DFT-r2SCAN predicts that the (110) surface plane of CuCo₂Hf₃ (P4/mmm) (8.9 Å film) has a mean density of states in a window of roughly ±0.2 eV centred on E_F of 0.770 states/eV per atom.